According to r2SCAN, tetragonal CoNi₃ intermetallic (space group I4/mmm, No. 139) has a cell volume per atom of 10.5 Å³ per atom.
According to HSE06+D3, monoclinic C₄Br₂F₆Te (space group C2/c, No. 15) (at 6 GPa) has a lattice parameter a of 8.843 Å, a b-axis lattice constant of 9.793 Å, a unit cell dimension c of 8.846 Å, a density of 4.015 g cm⁻³, an avg. NN distance rNN of 1.576 Å and a minimum first-shell distance around F of 1.305 Å.